r2SCAN run on Fe₃Si₂O₈ (P2₁/c) finished: largest site-resolved magnetic moment = 3.79 μ_B, μ_0M = 0.00 T, energy of the lowest non-ferromagnetic order relative to the ferromagnetic state = -83 meV per magnetic atom